Q: What does rev-vdW-DF2 give for the reaction TaNI* → TaN* + I* on N-terminated ε-TaN(10-11) (remark: this method puts whole depositions too far uphill)?
A: The reaction energy at infinite separation of the adsorbed species is -0.08 eV.

Task: estimate the optB88-vdW//rev-vdW-DF2 result for the dissociation of adsorbed CH₃CH₂CH₃ into adsorbed CH₃CH₂CH₂ and H on Ir(111) (remark: not checked against measurements).
Answer: reaction energy at infinite separation of the adsorbed species -0.02 eV

Q: What does optB88-vdW//rev-vdW-DF2 give for the surface reaction HCl(ads) → Cl(ads) + H(ads) on Si-terminated NbSi₂(101̄2) (remark: not checked against measurements)?
A: The reaction energy at infinite separation of the adsorbed species is -1.62 eV.

Q: What does rev-vdW-DF2 give for the reaction SiH2SiH2* → 2 SiH2* on Si-terminated tetragonal MoSi2(112) (remark: not checked against measurements)?
A: The reaction energy at infinite separation of the adsorbed species is -0.17 eV.

Q: What does r2SCAN+rVV10//rev-vdW-DF2 give for the surface reaction NH₂* → NH* + H* on the Si-terminated PtSi(011) surface (axes b < a < c) (remark: not checked against measurements; the surface itself rearranges)?
A: The reaction energy at infinite separation of the adsorbed species is 0.71 eV.

Q: What does r2SCAN+rVV10 give for the etch step CCl4(g) → CCl3 (near the surface, with no covalent bond to it) + Cl (on 1 Al) (CCl4 breaking its C-Cl bond) on adsorbate-free Al(111) (1.10 nm^2 surface supercell) (remark: not checked against measurements; the path was followed in a higher electronic state)?
A: The reaction energy referenced to the separated reactants is -1.12 eV.

Task: estimate the optB88-vdW//r2SCAN+rVV10 result for the reaction O-[C6H11]* + Hf(NMe2)4 → O-Hf(NMe2)3* + [C6H11]NMe2 (Hf(NMe2)4 = tetrakis(dimethylamido)hafnium) at a full inhibitor layer of 3-hexyne (bound by hexyne + H* → C6H11*; 2.8 per nm²), less one molecule per cell, on Cu₂O(100) with 5.6 bridging OH/nm² (model of native copper oxide) (simulation cell cross-section 1.43 nm²) (remark: not checked against measurements).
Answer: reaction energy with the products still adsorbed, referenced to the separated reactants 0.52 eV

Q: What does optB88-vdW//rev-vdW-DF2 give for dissociation of cyclic CH(SiH₂)CHCHCHCH* into (Cp)* + SiH₂* on Si-terminated TaSi₂(101̄2) (remark: not checked against measurements)?
A: The reaction energy at infinite separation of the adsorbed species is 0.44 eV.

Task: estimate the RPBE//r2SCAN+rVV10 result for the reaction SiH(NMe2)3 → Si(NMe2)3* + H* (SiH(NMe2)3 = tris(dimethylamino)silane) on bare ruthenium(0001) (simulation cell cross-section 1.01 nm²) (remark: not checked against measurements).
Answer: reaction energy with the products still adsorbed, referenced to the separated reactants -0.61 eV

Q: What does rev-vdW-DF2//r2SCAN+rVV10 give for the reaction Ru(tmm)(CO)3 → Ru(tmm)(CO)2* + CO (Ru(tmm)(CO)3 = tricarbonyl(trimethylenemethane)ruthenium) at a full inhibitor layer of acetic acid (bound by AcOH + OH* → C2H3O2* + H2O; 3.8 per nm²) on non-crystalline RuO₂ skin on Ru(0001) carrying 3.8 OH groups per nm² (native oxide of ruthenium, modelled) (simulation cell cross-section 1.57 nm²) (remark: not checked against measurements; its electronic state is in doubt; one patch of a glass that a learned potential made)?
A: The net reaction energy with reactants and products at infinite separation is 1.00 eV.

Q: What does RPBE//rev-vdW-DF2 give for the dissociation of adsorbed CH₃NH into adsorbed CH₂NH and H on Co(0001) (remark: not checked against measurements)?
A: The reaction energy at infinite separation of the adsorbed species is 0.14 eV.

Task: estimate the rev-vdW-DF2 result for SiH(CH₃)₂* dissociation into SiHCH₃* and CH₃* on Mo(110) (remark: not checked against measurements).
Answer: reaction energy at infinite separation of the adsorbed species -0.63 eV

Task: estimate the rev-vdW-DF2//r2SCAN+rVV10 result for the reaction OctPO3H2 → C8H18O3P* + H* (by O-H scission, opening one of the surface's Si-N bonds; OctPO3H2 = octylphosphonic acid) on a-Si₃N₄ with 4.3 NH₂/nm² and 4.3 NH/nm² (simulation cell cross-section 2.33 nm²) (remark: not checked against measurements; its edge-sharing tetrahedra may be unusually reactive; one patch of a glass that a learned potential made; the slab has a lower form).
Answer: reaction energy with the products still adsorbed, referenced to the separated reactants -1.88 eV

Q: What does optB88-vdW//r2SCAN+rVV10 give for the reaction MoCl5 → MoCl4* + Cl* at a full inhibitor layer of 3-hexyne (bound by hexyne → C6H9* + ½ H2; 3.0 per nm²) on bare platinum(111) (simulation cell cross-section 1.67 nm²) (remark: not checked against measurements; a surface atom is drawn up, over an unknown barrier)?
A: The reaction energy with the products still adsorbed, referenced to the separated reactants is 0.13 eV.

Q: What does r2SCAN+rVV10//rev-vdW-DF2 give for the reaction Si2* → 2 Si* on Ru/Si-terminated CsCl-type RuSi(110) (remark: not checked against measurements)?
A: The reaction energy at infinite separation of the adsorbed species is 0.46 eV.

Q: What does RPBE//rev-vdW-DF2 give for the reaction MoCl* → Mo* + Cl* on Mo/N-terminated β-Mo2N(001) (remark: this method puts whole depositions too far uphill)?
A: The reaction energy at infinite separation of the adsorbed species is 0.76 eV.

Task: estimate the r2SCAN+rVV10//rev-vdW-DF2 result for the dissociation of adsorbed CH₃N(CH)CH₃ into adsorbed CH₃N(C)CH₃ and H on the Al/Rh-terminated RhAl(110) surface (remark: not checked against measurements).
Answer: reaction energy at infinite separation of the adsorbed species -0.50 eV

Task: estimate the optB88-vdW//rev-vdW-DF2 result for the reaction CCHCHCHCCHCH2CO* + O* → CCHCHCHCCCH2CO* + OH* on Rh(211) (remark: not checked against measurements).
Answer: reaction energy at infinite separation of the adsorbed species -0.16 eV

Q: What does rev-vdW-DF2 give for the reaction Al(CH3)F2* → AlF2* + CH3* on Al-terminated Al3Ti(110) (remark: this method puts whole depositions too far uphill)?
A: The reaction energy at infinite separation of the adsorbed species is 0.58 eV.

Task: estimate the optB88-vdW//rev-vdW-DF2 result for the conversion of adsorbed Al(C₂H₅)₂ and adsorbed TaCl₅ into adsorbed Al(C₂H₅)₂Cl and adsorbed TaCl₄ on Al-terminated Al₃Ta(110) (remark: this method puts whole depositions too far uphill; the program warned about an electronic state).
Answer: reaction energy at infinite separation of the adsorbed species -1.39 eV

Q: What does r2SCAN+rVV10//rev-vdW-DF2 give for AlH(CH₃)Cl* → Al(CH₃)Cl* + H* on the Al-terminated RuAl(100) surface (remark: this method puts whole depositions too far uphill)?
A: The reaction energy at infinite separation of the adsorbed species is 1.03 eV.

Task: estimate the rev-vdW-DF2//r2SCAN+rVV10 result for the reaction O-H* + O-SiH2I* → (O)2SiH2* + HI (later ligand exchange; following O-H* + SiH2I2 → O-SiH2I* + HI; the grafted Si is bonded to one O of the surface) on OH-covered a-SiO₂ with 4.1 OH nm⁻² (periodic surface cell, 1.45 nm²) (remark: not checked against measurements; one patch of a glass that a learned potential made).
Answer: reaction energy to the separated products 0.16 eV, energy of reaction to the adsorbed products (desorption not included) -0.11 eV and energy of desorption of the gaseous product 0.27 eV

Q: What does r2SCAN on r2SCAN+rVV10 geometries give for the reaction Si-O + H2O → Si-OH + H-O of one molecule with one Si-O bond in amorphous silicon oxycarbide with 9% C and no H (modelled as Si42C10O64) (mean over 3 typical bonds) (remark: the same calculation in r2SCAN+rVV10 missed its lab check on reaction energies; the glass is a bond-switching model; at some sites the attacked bond doesn't fully break)?
A: The energy of the product minus that of the free molecule plus the empty glass is 0.61 eV.

Q: What does r2SCAN+rVV10//rev-vdW-DF2 give for the reaction SiHF3* → SiF3* + H* on Ni/Si-terminated NiSi(010) (axes b < a < c) (remark: not checked against measurements)?
A: The reaction energy at infinite separation of the adsorbed species is -0.80 eV.

Q: What does RPBE//rev-vdW-DF2 give for the reaction CCHC(CHC)CHC* → CCHCCHC* + CHC* on Ni(111) (remark: not checked against measurements)?
A: The reaction energy at infinite separation of the adsorbed species is 0.24 eV.

Q: What does r2SCAN+rVV10 give for the reaction B-O + H2O → B-OH + H-O of one molecule with one B-O bond in BPSG with an atomic ratio B:P:Si = 3:2:14 (modeled as Si₂₈B₆P₄O₇₅) (one scissile bond (1.36 Å, chosen for a low TS), attacked B center bound to 3 O, leaving-group O to 1 B and 1 Si at 160° to the scissile bond) (remark: this method missed its lab check on reaction energies; the glass is a bond-switching model)?
A: The energy of the product minus that of the free molecule plus the empty glass is -0.75 eV.

Q: What does rev-vdW-DF2//r2SCAN+rVV10 give for the etch step *SnF + *O + HF(g) + H2O(g) → *SnF-F + *O-H + H2O(g) (HF splitting its H-F bond over SnF and O, with H2O as the proton's relay) on SnO₂(110) (rutile, fluorinated, terminal F: 4.7 nm⁻², bridging F: 4.7 nm⁻²) (1.29 nm^2 surface supercell) (remark: not checked against measurements; other bonds change too; sensitive to the slab's thickness)?
A: The reaction energy from the separated reactants to the separated products, at the best site found is 1.18 eV.

Q: What does r2SCAN+rVV10//rev-vdW-DF2 give for breakdown of AlH(CH₃)₂Cl already adsorbed on Al/Ni-terminated NiAl(110) into AlH(CH₃)Cl* and CH₃* (remark: this method puts whole depositions too far uphill)?
A: The reaction energy at infinite separation of the adsorbed species is -0.94 eV.

Q: What does rev-vdW-DF2//r2SCAN+rVV10 give for the reaction MoOF4 → MoOF3* + F* on amorphous Ta2O5 with 4.7 OH per nm² (1.27 nm² cell) (remark: not checked against measurements; one patch of a glass that a learned potential made; the slab has a lower form)?
A: The reaction energy with the products still adsorbed, referenced to the separated reactants is -0.96 eV.

Q: What does rev-vdW-DF2//r2SCAN+rVV10 give for the reaction Mo(PhEt)2 → C16H19Mo* + H* (by C-H scission, on the surface's metal atoms; Mo(PhEt)2 = bis(ethylbenzene)molybdenum) at a full inhibitor layer of pyridine (bound by pyridine → C5H4N* + ½ H2; 4.5 per nm²) on bare TiN(100) surface (simulation cell cross-section 1.78 nm²) (remark: not checked against measurements; a structure isn't fully relaxed; other bonds change too; the inhibitors move aside, over an unknown barrier)?
A: The reaction energy with the products still adsorbed, referenced to the separated reactants is 0.46 eV.

Q: What does HSE06-D3(BJ)//r2SCAN+rVV10 give for the reaction O-H* + Ru(tmm)(CO)3 → O-Ru(CO)3(tmm·H)* (Ru(tmm)(CO)3 = tricarbonyl(trimethylenemethane)ruthenium) at a full inhibitor layer of butylphosphonic acid (bound by BuPO3H2 + OH* → PC4H10O3* + H2O; 3.3 per nm²), less one molecule per cell, on amorphous HfO₂ film surface with an areal OH density of 6.7/nm² (simulation cell cross-section 1.19 nm²) (remark: not checked against measurements; a product has no bond to the surface, and might desorb; one patch of a glass that a learned potential made)?
A: The reaction energy with the products still adsorbed, referenced to the separated reactants is -0.51 eV.

Q: What does rev-vdW-DF2 give for the reaction SiOCH(CH2N(CH3)2)(CH3)* → dmap* + Si* on Cu(111) (dmap: 1-dimethylamino-2-propoxide) (remark: not checked against measurements)?
A: The reaction energy at infinite separation of the adsorbed species is 0.75 eV.